1. BiCuNi2O6 [Pnma]: r2SCAN+U+rVV10 magnetization M 0.00 Bohr magnetons per atom